Computed values

crystal; functional; remark; ΔrH(298 K) [kJ/mol]
vapor-phase conversion of TaI5 and Si2H6 into TaHI4 and SiH3SiH2I by exchange of ligands; r2SCAN-D4//ωB97X-D3(BJ); not checked against measurements; 16.9